| crystal | system | theory | remark | barrier to gold migration by an interstitial or interstitialcy mechanism along [1̄01] [eV] | barrier to gold migration by an interstitial or interstitialcy mechanism along [12̄1] [eV] |
|---|---|---|---|---|---|
| diffusion of Au along the coincidence interface between Cu(111) and Ti-terminated TiN(111) | 4:3 supercell match, relative rotation 30°, with the strain (-2.4% and -2.4%) applied to TiN | RPBE | the same calculation in r2SCAN missed its lab check; an idealized interface; may depend on the cell's width | 0.72 | 0.72 |